DFT results

CuAlOSe in P4/nmm was studied in r2SCAN meta-GGA, where its mean imaginary part of the interband dielectric function from 800 to 2500 nm equals 4.6.
Within r2SCAN+U, CoPdRh2O6 in Cmmm is found to have a mean imaginary part of the interband dielectric function from 800 to 2500 nm of 10.